Computed values

2D Pb2STe (SnS prototype), top Pb+S, bottom Pb+Te, relaxed from a polar start / DFT (PBEsol) (remark: not checked against measurements) / length of the armchair lattice vector 4.516 angstrom / zigzag-direction cell parameter 4.370 angstrom / thickness measured from the bottom atomic plane to the top atomic plane 2.98 angstrom / polar metal displacement (armchair direction) 0.241 angstrom / in-plane 2D polarization 163 pC/m / electrostatic potential difference (top vacuum minus bottom vacuum) 0.203 V
2D PbSnS2 (SnS prototype), top Sn+S, bottom Pb+S, relaxed from a polar start / r²SCAN+rVV10 (remark: not checked against measurements) / length of the armchair lattice vector 4.246 angstrom / zigzag-direction cell parameter 4.096 angstrom / thickness measured from the bottom atomic plane to the top atomic plane 2.92 angstrom / polar metal displacement (armchair direction) 0.263 angstrom / in-plane 2D polarization 214 pC/m / electrostatic potential difference (top vacuum minus bottom vacuum) -0.868 V
2D Pb2SSe (SnS prototype), top Pb+S, bottom Pb+Se, relaxed from a polar start / DFT (PBEsol) (remark: not checked against measurements; it has no polar well) / length of the armchair lattice vector 4.254 angstrom / zigzag-direction cell parameter 4.254 angstrom / thickness measured from the bottom atomic plane to the top atomic plane 2.78 angstrom / polar metal displacement (armchair direction) 0.004 angstrom / electrostatic potential difference (top vacuum minus bottom vacuum) 0.090 V